Within LAK on r2SCAN geometries, a Ga atom (bonded to 4 O; 3.45 Å from the defect) at an O vacancy holding one H (charge +1; as H on metal; the missing O was bonded to 2 In and 2 Ga; nearest metals Ga at 2.1 Å, In at 2.2 Å, Ga at 2.4 Å, In at 2.9 Å and In at 3.4 Å) in a-In-Ga-O (cation ratio In:Ga = 1:1) (remark: such values missed their lab check; a learned potential made the glass; the structure isn't a minimum in HSE06) is found to have a ⁷¹Ga quadrupolar coupling constant C_Q of -20.3 MHz.
Within GGA-PBEsol, the band of the symmetric C-H stretch of CH2 bonded to C and S (one mode per cell) at the reacting site after the step EtSH → SEt* + H* (EtSH dissociates at a bond to H) on adsorbate-free W(110) (simulation cell of 1.1 nm²) (remark: such values missed their lab check in r2SCAN+rVV10; the product may have lower forms) is found to have a harm. freq. of 2974 1/cm.
The point defect Bi_Hf in ordered Hf0.5Zr0.5O2 (space group P21, no. 4) (ordered alloy) was studied in r²SCAN, where its bismuth Bader net charge at a total defect charge of +1 equals 2.63 e and its bismuth Bader net charge at a total defect charge of -1 equals 2.05 e.
Within HSE, the point defect Mg_Hf in ferroelectric orthorhombic hafnium oxide (charge -1, spin 1/2, about C1 symmetry, nucleus: O with 1 Mg at 2.11 Å and 2 Hf at 2.24 to 2.26 Å, with the most spin) (remark: this charge is never the stable one; the electron may be partly the host's own) is found to have an oxygen-17 hyperfine interaction tensor eigenvalue closest to zero of 78.1 MHz, a ¹⁷O HFC principal value Aii (second largest in magnitude) of 79.4 MHz, a largest-magnitude principal value of the ¹⁷O hyperfine tensor of -300 MHz and a core spin-polarisation contribution to A_iso(¹⁷O) of 107 MHz.
Within r2SCAN + spin-orbit coupling, Ni2AuSn4 (space group R-3m, no. 166) (remark: not checked against measurements) is found to have a ρ₀λ product along a (constant mean free path approximation) of 10.7 ×10⁻¹⁶ Ω m², a resistivity–mean free path product for transport along c, constant-λ approximation of 25.1 ×10⁻¹⁶ Ω m² and a (ρ₀λ)_avg, average over transport directions, constant mean free path of 13.2 ×10⁻¹⁶ Ω m².
Within r2SCAN molecular dynamics, the recoil ejection of N from the surface of initially clean Cu(111) with 18.2 N atoms added per nm² (single trajectory, topmost N bonded to 4 Cu atoms of the slab and given 6.513 eV of kinetic energy along the outward normal, 0.66 nm² supercell, T = 0 K) is found to have a m(N) within the atomic spheres at t = 5.82 fs of 0.00 Bohr magnetons, a m(N) within the atomic spheres at t = 12.54 fs of 0.54 Bohr magnetons, a m(N) within the atomic spheres at t = 19.73 fs of 1.01 Bohr magnetons, a m(N) within the atomic spheres at t = 31.34 fs of 1.66 Bohr magnetons, a m(N) within the atomic spheres at t = 45.14 fs of 1.81 Bohr magnetons and a m(N) within the atomic spheres at t = 60.3 fs of 1.88 Bohr magnetons.
gadolinium-doped HfO2 in the polar Pca2_1 phase, Gd on 12.5% of cation sites with compensating V_O on 3.12% of O sites ((001) thin film, in-plane biaxial strain 0%, one Hf28Gd4O62 quasirandom supercell, homogeneous ferroelectric switching with the path passing through the tetragonal polymorph) was studied in r²SCAN (remark: not checked against measurements), where its switching barrier Eb equals 46.5 meV per formula unit, its energy of the polarization-reversed state with respect to the starting state, for a fixed dopant arrangement equals 41.7 meV per formula unit and its Ps along c (ΔP/2) equals 35.7 μC/cm2.
Within harmonic transition-state theory on r2SCAN+rVV10//rev-vdW-DF2, the reaction CH3CH2I* → C2H5* + I* on Pt(111) (remark: the same calculation in rev-vdW-DF2 missed its lab check on barriers; further bonds break past the saddle) is found to have a log₁₀ of the forward rate constant kf (s⁻¹) at 200 °C of 11.1, a log₁₀ of the forward rate constant kf (s⁻¹) at 300 °C of 11.3, a log₁₀ of the forward rate constant kf (s⁻¹) at 400 °C of 11.5, a log10 of the reverse rate constant in s⁻¹ at 300 °C, per site at unit coverages of -0.7 and a log10 γ at 300 °C, γ = reaction probability per gas-surface collision of 0.0.
Within DD-RSH-CAM, Ce on Mo's site in 3R-MoS2 (space group R3m) (remark: a lower state may be missing; a further charge may be stable; not checked against measurements) is found to have a most positive thermodynamically stable charge state of 0.00 e.
The reaction O-V(NMe2)3* + H2O + H2O → O-V(NMe2)2(OH)* + HNMe2 + H2O (co-reactant's ligand exchange; following O-H* + V(NMe2)4 → O-V(NMe2)3* + HNMe2; the grafted V is bonded to one O of the surface) on α-cristobalite SiO2(101) with single silanols (one OH per surface Si) at 4.9 per nm² (surface supercell of 1.63 nm²) was studied in RPBE//r2SCAN+rVV10 (remark: not checked against measurements; the reference surface isn't in its lowest form; the reference surface relaxed to a lower form), where its co-adsorption energy of both molecules before reaction, negative if bound equals -0.12 eV, its energy of the separated products relative to the separated reactants equals -0.38 eV, its ΔE_rxn from the separated reactants to the separated products, at the most favourable site found equals -0.74 eV, its reaction energy ΔE, separated reactants → adsorbed products (before desorption) equals 0.05 eV and its total desorption energy of the two gaseous products equals -0.43 eV.
an As dangling bond (backed by one As, one Ga and one In) with added OH near the interface of Al2O3 on As-terminated In0.5Ga0.5As(001) (interface 2: In0.5Ga0.5As(001)/Al2O3, lower In0.5Ga0.5As face, As termination, 1.3 Å into In0.5Ga0.5As) was studied in r²SCAN (remark: one site in one model; a metastable level in HSE06; a lower structure may be missing; the passivant also bonds to other atoms; the passivant doesn't stay bonded at the defect; the defect moves or rebonds away from this site; its depth differs with its charge; the same calculation in HSE06 missed its lab check), where its trap energy ET − EV for the 0/-1 transition, with respect to the In0.5Ga0.5As valence band equals 0.17 eV.
The point defect Si_i in α-gallium oxide (net charge +4 e) was studied in PBEsol (partly with r2SCAN force constants) + T-matrix (remark: not checked against measurements; the defect's scattering is probably a little low; a charged defect's resonance can depend on the cell's size), where its lowest resonant phonon-scattering frequency, sharp or broad, from the scattering phase shifts equals 3.1 THz.
Within r²SCAN, a Ga atom (bonded to 4 O; 2.91 Å from the defect) at interstitial H (charge +1; as a hydroxyl; nearest metals Ga at 2.2 Å, Zn at 2.4 Å, Zn at 2.6 Å, Ga at 2.9 Å and In at 2.9 Å) in amorphous InGaZnO_x (In/Ga/Zn molar ratio 2/1/3) (remark: such values missed their lab check; a learned potential made the glass) is found to have a ⁷¹Ga quadrupolar coupling constant C_Q of 16.0 MHz and a η (EFG) of 0.55.
the aqueous cleavage of the Si-Br bond of Si(SiH3)3-Br (a cluster model of silicon after a halogen's etch) by water (2 further explicit waters, in pure water, associative path) was studied in ωB97M-V/SMD//B3LYP-D4 (remark: this method missed its lab check), where its electronic energy ΔE of the prereaction complex referenced to the free reactants equals -28.5 kJ mol⁻¹, its electronic energy change on forming the intermediate adduct from the isolated reactants equals -44.5 kJ mol⁻¹, its ΔE(TS2, Si–Br cleavage + H transfer) vs. separated reactants equals -35.9 kJ mol⁻¹ and its ΔEel(separated reactants → product complex) equals -40.1 kJ mol⁻¹.
Within r²SCAN, an interstitial Sn atom in porous organosilicate glass (SiCOH) with two methyls per three Si atoms (q = 0 e, averaged over the simulation cells) (remark: the glass is a bond-switching model) is found to have an atoms-in-molecules charge of Sn in the pre-migration state of 0.91 e, a M_tot (initial state of migration) of 0.0 Bohr magnetons, a Sn nearest-neighbor distance before migration of 1.78 Å and an E_strain of the glass (initial state of migration) of 4.91 eV.
Within r2SCAN+rVV10, polar orthorhombic (Pca21) ZrO2 with Ce on 12.5% of the cation sites (clamped to the polar phase's (001) plane at -2% biaxial strain, in its own lowest orientation, one quasi-random Zr28Ce4O64 cell) (remark: not checked against measurements) is found to have a shortest edge length of the pseudo-cubic unit cell of 5.010 Å, an intermediate pseudo-cubic cell parameter of 5.200 Å and a max(apc, bpc, cpc) of 5.331 Å.